At the r2SCAN+rVV10 level, the (100) surface of Rb2ZrTe3 (P21/c) shows a surface energy of 0.27 J/m2.
At the r2SCAN+rVV10 level, Ba3Bi2Se6 (C2/m) shows a formation energy of -1.48 eV/atom.
At the r2SCAN meta-GGA level, the (11-1) monoclinic AlRuO4 surface (#14) shows an ionization potential of 6.94 eV.
At the the study of doping limits (r2SCAN, against HSE06's band edges) level, monoclinic BiScSe3 (#11) shows a n-type doping limit below the conduction-band bottom of 0.26 eV and a p-type doping limit above the valence-band top of 0.12 eV.
At the r2SCAN meta-GGA level, orthorhombic CaYSi2 (#38) shows a shear modulus of 55 GPa and a Young's modulus of 132 GPa.
According to PBE0, tetragonal AgAuF4 (#140) has a magnetic moment of 0.00 μB/atom.
According to r2SCAN meta-GGA, the (211) cubic Nb3W surface (#225) has a surface energy of 2.84 J/m2.
According to r2SCAN meta-GGA, the (11-1) monoclinic RhSn7W8O32 surface (#5) has a surface energy of 0.40 J/m2.
At the r2SCAN meta-GGA level, orthorhombic CaAl2Se4 (#66) shows a density of 3.83 g/cm³, an energy above competing phases of 6 meV/atom and a cohesive energy of 4.17 eV/atom.
According to r2SCAN meta-GGA, the (21-31) rhombohedral Zr2Nb3Re surface (#166) has a work function of 3.43 eV.
At the r2SCAN+rVV10 level, the (110) triclinic BaBS3 surface (#1) shows a surface energy of 0.43 J/m2.
At the r2SCAN+U level, La2FeO5 (Pnma) (remark: the magnetic order is undecided) shows a magnetic moment of 0.50 μB/atom.
According to r2SCAN+U+rVV10, orthorhombic CrOF (#59) has an exfoliation energy of 26.7 meV/Å² and an exfoliation energy without the dispersion term of 8.8 meV/Å².
According to DD-RSH-CAM with spin-orbit coupling, orthorhombic Y2MgS4 (#62) has a calculated band gap of 4.17 eV. When Y2MgS4 (phase not stated) is measured, the band gap is 2.38 eV (monoclinic).
According to r2SCAN+rVV10, CaCoOS (P63mc) has a magnetic moment of 0.00 μB/atom.
According to r2SCAN meta-GGA, the (110) orthorhombic Sr5Al6O14 surface (#36) has a surface energy of 1.20 J/m2.